Computed values

Crystal	Space group	System	Method	Result
Co4Ni4Si3Ge	Pm	-	PET-OMat-S (machine-learned potential)	lowest optical-branch frequency at the BZ center (negative for an imaginary mode) 117.9 cm⁻¹
CaMnF4	I4/mcm	+2.4% biaxial strain in the (001) plane	SevenNet-l3i5 (machine-learned potential)	lowest optical-branch frequency at the BZ center (negative for an imaginary mode) -76.54 cm⁻¹
monoclinic CSi2O6	C2	-	GGA-PBE	lowest optical-branch frequency at the BZ center (negative for an imaginary mode) 125.9 cm⁻¹; one-third of the trace of the high-frequency dielectric tensor 2.742; direction-averaged n(0) 1.656
Sr2OsGeO6	Fm-3m	-	MACE-MPA-0 (machine-learned potential)	lowest optical-branch frequency at the BZ center (negative for an imaginary mode) -146.4 cm⁻¹
ScSbSeTe2	-	sheet, -2.4% biaxial strain in its plane	PET-OMAD-S (machine-learned potential)	lowest optical-branch frequency at the BZ center (negative for an imaginary mode) 45.91 cm⁻¹
cubic ReO3	Pm-3m	+1.5% biaxial strain in the (110) plane, other dimensions held	PET-OMat-S (machine-learned potential)	lowest optical-branch frequency at the BZ center (negative for an imaginary mode) 306.1 cm⁻¹
hexagonal IrPd3	P-6m2	-	SevenNet-l3i5 (machine-learned potential)	lowest optical-branch frequency at the BZ center (negative for an imaginary mode) 33.07 cm⁻¹
ZrTiWC	P-6m2	-	PET-OMat-S (machine-learned potential)	lowest optical-branch frequency at the BZ center (negative for an imaginary mode) -36.18 cm⁻¹
monoclinic PdIr3Ge2Si2	Pm	-	SevenNet-l3i5 (machine-learned potential)	lowest optical-branch frequency at the BZ center (negative for an imaginary mode) 69.61 cm⁻¹
cubic Ru2NiAl	Fm-3m	-	SevenNet-l3i5 (machine-learned potential)	lowest optical-branch frequency at the BZ center (negative for an imaginary mode) 168.2 cm⁻¹
orthorhombic CdZn2S3	Imm2	-	GGA-PBE	lowest optical-branch frequency at the BZ center (negative for an imaginary mode) 64.38 cm⁻¹; one-third of the trace of the high-frequency dielectric tensor 6.050; direction-averaged n(0) 2.460
tetragonal ordered W0.5Mo0.5O3	P4mm	at 4.5 GPa	GGA-PBE	lowest optical-branch frequency at the BZ center (negative for an imaginary mode) -259.7 cm⁻¹
tetragonal AuTlTe2	I-4m2	-1.5% biaxial strain in the (001) plane	GGA-PBEsol	lowest optical-branch frequency at the BZ center (negative for an imaginary mode) 40.72 cm⁻¹
cubic Sr2PbHfO6	Fm-3m	-	SevenNet-l3i5 (machine-learned potential)	lowest optical-branch frequency at the BZ center (negative for an imaginary mode) -173.6 cm⁻¹
tetragonal RuCoIr2Si8	P4mm	-	MACE-MPA-0 (machine-learned potential)	lowest optical-branch frequency at the BZ center (negative for an imaginary mode) 71.93 cm⁻¹
Cd3Mg3S4Se2	P3m1	-	PET-OMAD-S (machine-learned potential)	lowest optical-branch frequency at the BZ center (negative for an imaginary mode) 24.67 cm⁻¹